DFT results

crystal & symmetry & method & computed minimum vertical gap between the valence and conduction bands [eV] & computed electronic band gap Eg with SOC included [eV] \\
\hline
orthorhombic BaSrPdF6 & Aea2, orthorhombic & HSE06 & 4.04 & 3.96 \\